First-principles data

- Sr3AlNbO7 (I4mm): MACE-MPA-0 (machine-learned potential) (remark: without LO-TO splitting) top optical phonon 723 cm-1
- TaNbN2 (#187), +3.6% equibiaxial strain in (10-10): revTPSS density of states within about 0.2 eV of the Fermi level 0.166 states/eV per atom, mean Fermi velocity 4.250 10⁵ m/s
- NaLiTe2 (#194): LDA (remark: doubtful) density of states within about 0.2 eV of the Fermi level 0.114 states/eV per atom
- cubic ZnSe: PBE+D3(BJ) energy of formation -0.66 eV/atom; vs measured: formation enthalpy -163 kJ/mol, or -0.846 eV/atom
- Zr2Ga3Al3 (#119), +1.6% equibiaxial strain in (001): PBEsol density of states within about 0.2 eV of the Fermi level 0.279 states/eV per atom, energy relative to the unstrained cell 6.235 meV/atom, mean in-plane stress, positive in tension 3.649 GPa
- Cd5Hg3Te8 (#6), +3% equibiaxial strain in (010): PET-OMAD-S (machine-learned potential) energy relative to the unstrained cell 11.32 meV/atom, mean in-plane stress, positive in tension 1.780 GPa
- Ta2Ga (#194): PBE density 14.01 g/cm³, mean distance to the nearest neighbour 2.701 Å, lattice constant a 4.640 Å, lattice constant c 5.489 Å, mean distance from the Ta site to its first shell of neighbours 2.928 Å
- VNbC (P3m1): PBEsol energy of formation -0.48 eV/atom
- Sr2NF (#166): PBE+D2 (remark: doubtful) hole mass (harmonic mean over directions) 2.823 m_e
- Sn3Ge3N8 (#174), under uniaxial strain of +1% in the [1-100] direction: PET-OMAD-S+D3(BJ) (machine-learned potential) volume 13.8 Å³/atom
- Be2Zn3S3Se2 (#160), biaxially strained by -2.25% in the (0001) plane, cell otherwise fixed: PET-OMAD-S (machine-learned potential) energy relative to the unstrained cell 10.76 meV/atom, mean in-plane stress, positive in tension -4.387 GPa
- Ag3Cu3Sn2 (#160), cell parameters taken from Ni3Cu3Sn2: PBE mean distance to the nearest neighbour 2.528 Å, mean distance from the Ag site to its first shell of neighbours 2.768 Å